DFT results

diamond cubic Si [Fd-3m], (B_Si + Mn_i) complex, charge +1, spin 5/2, about C3v symmetry, nucleus: Si with 4 Si at 2.36 to 2.42 Å and 1 Mn at 2.82 Å, 2.82 Å from the atom with the most spin, mean of 3 alike / r2SCAN on HSE06 geometries (remark: the isotropic part lacks core polarization) / isotropic HFCC of ²⁹Si: -5.52 MHz / axial spin-dipolar term b of the ²⁹Si A-tensor (A∥ = a_iso + 2b): -1.04 MHz